Calculated properties

1. V3OF5 (space group Pmn21, orthorhombic): r2SCAN+U formation energy -2.94 eV per atom
2. AgBi3Te3S2 (space group R3m, rhombohedral): DFT (PBE) formation energy -0.23 eV per atom
3. Er4Rh7In6 (space group Im-3m, cubic): DFT (PBE) formation energy -0.57 eV per atom
4. BaMgPb (space group P4/nmm, tetragonal): DFT (PBE) formation energy -0.50 eV per atom
5. Li10Cu2O7 (space group I-4m2): DFT (r2SCAN) formation energy -1.68 eV per atom
6. LiBaP7 (space group R3m, rhombohedral): DFT (r2SCAN) formation energy -0.44 eV per atom
7. CsInSe2 (space group Immm, orthorhombic): r2SCAN+rVV10 formation energy -1.12 eV per atom
8. ThCr2Si2-type BaPd2As2 (space group I4/mmm, tetragonal): BEEF-vdW formation energy -0.73 eV per atom
9. NaHCl2 (space group P63/mmc, hexagonal): rev-vdW-DF2 formation energy -1.12 eV per atom
10. MgRuGe (space group P4/nmm, tetragonal): DFT (PBE) formation energy -0.34 eV per atom
11. CaO2 (space group C2/c): r2SCAN+rVV10 formation energy -2.23 eV per atom; vs experiment: CaO2 (CaC2 type, I4/mmm): formation enthalpy -157.5 kcal/mol (298 K)
12. Y3MnAu5 (space group R-3, rhombohedral): DFT (PBE) formation energy -0.72 eV per atom
13. Pb6Ge4Te5S5 (space group R3m, rhombohedral): DFT (PBE) formation energy -0.34 eV per atom
14. BiMg2VO6 (space group Cmcm, orthorhombic): r2SCAN+rVV10 formation energy -2.52 eV per atom
15. BaAg2As2 (space group I4/mmm, tetragonal): r2SCAN+rVV10 formation energy -0.59 eV per atom
16. Ho3NbO7 (space group Cm): DFT (PBE) formation energy -3.33 eV per atom
17. NaOH (space group R3m, rhombohedral): r2SCAN+D3 formation energy -1.44 eV per atom; vs experiment: NaOH (rhombic, Cmcm): formation enthalpy -425 kJ/mol, or -1.47 eV/atom (298 K)
18. Er4InSb5 (space group R-3m, rhombohedral): DFT (r2SCAN) formation energy -1.00 eV per atom
19. YZrO2N (space group R3m, rhombohedral): DFT (r2SCAN) formation energy -3.11 eV per atom
20. Rb4Na2Pd3H6 (space group C2/m, monoclinic): DFT (r2SCAN) formation energy -0.26 eV per atom
21. Sr3WN4 (space group P-421c, tetragonal): DFT (PBE) formation energy -0.84 eV per atom
22. CoIrBeSi (space group F-43m, cubic): DFT (r2SCAN) formation energy -0.60 eV per atom
23. LuFe4Si2 (space group P42/mnm, tetragonal): DFT (r2SCAN) formation energy -0.36 eV per atom
24. CoBe2 (space group P6422, hexagonal): DFT (r2SCAN) formation energy -0.13 eV per atom